{"compound": "gaseous i-C3F7I", "system": "name: heptafluoro-2-iodopropane", "method": "ωB97M-V//ωB97X-D3(BJ)", "vertical ionization energy [eV]": 10.36, "adiabatic ionisation energy [eV]": 10.19}
{"compound": "fcc Cu [110]-tilt asymmetric GB (0 0 1)/(-2 2 1) (70.5°)", "method": "r2SCAN meta-GGA", "remark": "a lower structure may exist", "excess volume per unit interface area [Å]": 0.14, "minimum Cu-Cu internuclear distance [Å]": 2.41}
{"compound": "amorphous ternary oxide containing indium and zinc in a mole ratio of 1 to 3", "system": "Zn atom (bonded to 4 O at 1.93 to 2.12 Å), undefected host, quenched structure no. 2", "method": "r2SCAN meta-GGA", "remark": "such values missed their lab check; a learned potential made the glass", "nuclear quadrupole coupling constant C_Q of ⁶⁷Zn [MHz]": 25.4, "EFG asymmetry parameter η": 0.43}
{"compound": "H-covered Ru(0001) (θ = 1 ML, fcc sites)", "system": "N atom (in C6H19N2Si, which has no bond to the surface; bonded to 2 C and Si) of reacted SiMe2(NMe2)2 (turned into C6H19N2Si (with H from the slab, with no bond to the surface)), 0.99 nm⁻² coverage", "method": "r2SCAN ΔSCF on r2SCAN+rVV10 geometries", "remark": "not checked against measurements; other products may be lower; the hole is probably overscreened in this small cell; a charge-transfer final state, so the main line may lie higher", "chemical shift of the nitrogen 1s binding energy relative to N with 2 C and one Si as neighbours in bis(dimethylamino)dimethylsilane vapour, with the surface's pre-adsorption work function added [eV]": 1.77, "final-state (screening) part of the N 1s shift (relative to N bonded to 2 C and Si in gaseous SiMe2(NMe2)2, after adding the adsorbate-free surface's work function) [eV]": -1.07}
{"compound": "perovskite SrTiO3 with 1 Y for Sr and 1 Al for Ti in 8 formula units", "system": "one quasi-random cell, stress-free, space group P1, pseudocubic axes a ≤ b ≤ c, single domain at 0 K and fixed strain", "method": "DFT-LDA", "remark": "the same calculation in r2SCAN+rVV10 missed its lab check; the cell is polar, so this may be a frozen ferroelectric's response; omits the quantum motion that keeps real SrTiO3 non-polar", "mean static dielectric constant ε_0": 112, "ε_s along a": 146, "b-axis static dielectric constant": 100, "total (ionic + electronic) dielectric constant in the c direction": 91.1}
{"compound": "SiMe2(NMe2)2 adsorbed on bare Si0.5Ge0.5(100), with buckled dimers (p(2×2))", "system": "coverage 0.82 per nm², reacted: split into SiC4H12N (on Ge and Si) and C2H6N (on Si), 1 Si-N bond opened", "method": "rev-vdW-DF2//r2SCAN+rVV10", "remark": "the same calculation in r2SCAN+rVV10 missed its lab check; one random arrangement of the alloy; other products may be lower", "energy of reactive adsorption from the gas phase, negative for exothermic adsorption [eV]": -2.25}
{"compound": "Co/Si-terminated CoSi(100): SiH3OC(CH3)(CHC(CH3)(O))* -> SiH2OC(CH3)(CHC(CH3)(O))* + H*", "method": "r2SCAN+rVV10//rev-vdW-DF2", "remark": "the same calculation in rev-vdW-DF2 missed its lab check; it probably has a faster way to split; the slab's lower magnetic state isn't used", "E_TS − E(gas-phase reactant) [eV]": -3.08}
{"compound": "a-InGaZnO4 (low density, 5.53 g/cc)", "system": "O atom (of a hydroxyl; neighbours Ga at 1.95 Å (which has 4 O), Zn at 2.19 Å (4 O), In at 2.39 Å (6 O); H at 0.972 Å; 0.97 Å from the defect) at interstitial H (charge -1; as a hydroxyl; nearest metals In at 2.5 Å, Ga at 2.5 Å, Ga at 2.6 Å, Zn at 2.6 Å and In at 3.1 Å)", "method": "LAK on r2SCAN geometries", "remark": "such values missed their lab check; a learned potential made the glass; metals trap two of the electrons, and in HSE06 such forms are almost never as stable as charge +1; includes a lasting rearrangement of the glass", "¹⁷O QCC (C_Q) [MHz]": -6.29, "EFG asymmetry parameter η": 0.32}
{"compound": "oxygen-deficient ferroelectric o-phase HfO2 (Pca2_1), uncompensated, O-site vacancy fraction 3.12%", "system": "(001) film, biaxial misfit strain -2%, Hf32O62 computational cell, one domain, axis 1 longest, P defined relative to fluorite and pointing along axis 3", "method": "DFT (PBEsol)", "remark": "not checked against measurements", "elastic modulus C11 [GPa]": 445, "elastic modulus C22 [GPa]": 390, "elastic modulus C33 [GPa]": 393, "elastic modulus C23 [GPa]": 143, "elastic modulus C13 [GPa]": 140, "elastic modulus C12 [GPa]": 196}
{"compound": "a 2-atom Bi cluster on bare monoclinic HfO2(-111)", "system": "lowest heaped or upright form", "method": "r2SCAN+rVV10", "minimum Bi–Bi distance within the cluster [Å]": 2.64, "min. distance to a surface oxygen atom [Å]": 2.66, "q_B(cluster) [e]": 0.05, "m_s of the cluster (Hirshfeld, net) [μB]": 0.1, "energy to detach the cluster from the support with its shape held frozen (positive if bound) [eV]": 0.54}
{"compound": "abstraction reaction ZnCl2 + CH3 → ZnCl + CH3Cl in the gas phase", "method": "ωB97X-D3(BJ)", "Zn Hirshfeld charge (first product) [e]": 0.33, "newly formed C–Cl bond distance in product 2 [Å]": 1.77, "Mayer bond index for the C-Cl bond formed in the second product": 0.97, "Hirshfeld charge on C in the second product [e]": -0.08}
{"compound": "gaseous Ru(O2CH)3", "system": "name: tris(formato)ruthenium", "method": "B2GP-PLYP-D3(BJ)//ωB97X-D3(BJ)", "remark": "not checked against measurements", "vertical ionization energy [eV]": 9.05, "adiabatic ionisation energy [eV]": 8.85, "vertical electron affinity (VEA) [eV]": 1.96, "EA_adiab [eV]": 2.25, "anion vertical detachment energy [eV]": 2.56}
{"compound": "ZnO (zinc(II) oxide)", "system": "point defect Ga_Zn, +1 charge state, 1 × 10²⁰ defects per cm³, at 300 K within the relaxation time approximation, excluding scattering by free carriers", "method": "PBEsol (partly with r2SCAN force constants) + T-matrix and Boltzmann transport", "remark": "the same calculation in r2SCAN missed its lab check on dopants that give free carriers; the defect's scattering is probably a little low", "50% accumulation frequency of the lattice thermal conductivity [THz]": 2.0, "mean free path below which phonons carry 50% of the heat [nm]": 140}
{"compound": "Ge(110) with a single hydrogen atom chemisorbed on each first-layer germanium atom", "system": "etch step (*Ge)(*GeH)2GeH + HCl(g) → (*Ge)(*GeH)GeHCl + *GeH2 (HCl breaking the Ge-Ge chain bond), 1.36 nm² surface cell", "method": "transition-state theory on rev-vdW-DF2//r2SCAN+rVV10", "remark": "r2SCAN+rVV10 missed its lab check on barriers", "common logarithm of the rate in s⁻¹ per empty site for crossing the barrier from the gas at 1 Torr and 25 °C": -23.7, "common logarithm of the rate in s⁻¹ per empty site for crossing the barrier from the gas at 1 Torr and 250 °C": -12.0, "common logarithm of the rate in s⁻¹ per empty site for crossing the barrier from the gas at 1 Torr and 600 °C": -5.7, "log₁₀ of the surface reaction rate constant k (s⁻¹) from the adsorbed state at 25 °C": -16.9}
{"compound": "monoclinic (P21/c) ZrO2 with In on 3.12% of the cation sites and Nb on 3.12% of the cation sites", "system": "stress-free, one quasi-random Zr30InNbO64 cell", "method": "r2SCAN+rVV10", "monoclinic cell angle [°]": 99.0, "cell volume per cation [Å³]": 34.95}
{"compound": "solid Zn(C13H30N3S)2 (C13H30N3S has SMILES CC(C)(C)N=S(C)(=NC(C)(C)C)[N-]C(C)(C)C)", "system": "molecular crystal, space group C2/c, 2 formula units per primitive cell, an ordered model of a disordered crystal", "method": "r2SCAN+rVV10//rev-vdW-DF2", "remark": "the same calculation in rev-vdW-DF2 missed its lab check on differences between like compounds", "magnitude of the static lattice energy (vibrations neglected) [kJ mol⁻¹]": 162.3, "sublimation enthalpy at 298 K from the static energy with a −2RT correction [kJ mol⁻¹]": 157.3}
{"compound": "silyl-transfer reaction ScCl3 + Si2H6 → Sc(SiH3)Cl2 + SiH3Cl in the gas phase", "method": "transition-state theory with Eckart tunneling on ωB97M-V//ωB97X-D3(BJ)", "remark": "not checked against measurements", "log10 of the fraction of collisions leading to reaction at 100 °C (high-pressure limit)": -18.5, "log10 of the fraction of collisions leading to reaction at 200 °C (high-pressure limit)": -15.7, "log10 of the fraction of collisions leading to reaction at 300 °C (high-pressure limit)": -13.8, "log10 of the fraction of collisions leading to reaction at 400 °C (high-pressure limit)": -12.4}
{"compound": "Ti3P", "space_group": "P42/n, no. 86", "method": "rev-vdW-DF2", "V/N [Å3/atom]": 15}
{"compound": "bare (110)-oriented molybdenum surface", "system": "Mo atom (in Cl4Mo; bonded to 4 Cl, and to 3 Mo of the surface) of the adsorbed product of the step MoCl5 → MoCl4* + Cl*, 0.89 nm⁻² coverage", "method": "r2SCAN ΔSCF on r2SCAN+rVV10 geometries", "remark": "its lab check passed, but had no case like this; the product may have lower forms; less sure for a transition metal in a compound", "Mo 3d5/2 binding energy (referenced to the Fermi level, calibrated to one measured line) [eV]": 227.80, "molybdenum 3d5/2 core-electron binding energy shift (ΔCEBE) from the same level in the substrate [eV]": -0.09, "initial-state contribution to the Mo 3d5/2 core-level shift relative to the substrate peak [eV]": 0.09, "final-state term of ΔE_B(Mo 3d5/2) relative to the substrate peak [eV]": -0.18}
{"compound": "reaction Nb(Cp)* → Nb* + (Cp)* on Si-terminated NbSi2(10-12)", "method": "r2SCAN+rVV10//rev-vdW-DF2", "remark": "the same calculation in rev-vdW-DF2 missed its lab check; a much lower path may exist; DFT didn't follow the whole path", "activation energy from the adsorbed reactant [eV]": 3.33}
{"compound": "normal-density amorphous SiO2 generated by bond switching", "system": "reaction Si-O + H2O → Si-OH + H-O of one molecule with one Si-O bond, reaction at the bond whose TS lies lowest of those examined", "method": "PBE0-D3(BJ) on r2SCAN+rVV10 geometries", "remark": "barely checked against measurements; the glass is a bond-switching model; probably about 0.2 eV too low, to judge by coupled cluster on molecules; the attacked bond doesn't fully break", "activation energy relative to the molecule's lowest-energy state next to the bond [eV]": 0.91}
{"compound": "SiI2CH2CHCH2 adsorbed on Ni/Si-terminated NiSi(010) (axes b < a < c)", "method": "r2SCAN+rVV10//rev-vdW-DF2", "remark": "the same calculation in rev-vdW-DF2 missed its lab check", "formation energy relative to CH4(g), SiH4(g), HI(g) and H2(g) [eV]": -1.80}
{"compound": "a-Al2O3/a-InGaZn4O7 stack", "system": "Zn atom (bonded to 5 O at 1.96 to 2.25 Å; 2.4 Å into the amorphous InGaZn4O7 from the interface) in a stack", "method": "HSE06 hybrid DFT", "remark": "one small model of the interface", "IAO-derived net atomic charge q(Zn) in the ground state [e]": 1.49}
{"compound": "Si(110), with one F on each top Si atom", "system": "etch step (*Si)(*SiF)2SiF + F(g) → (*SiF)2SiF2 + *Si• (F• breaking the Si-Si back bond), 1.25 nm² cell", "method": "r2SCAN+rVV10", "remark": "this method missed its lab check on barriers; no saddle was found; semilocal DFT tends to lower or remove radicals' barriers", "activation energy from the initial state [eV]": 0.00}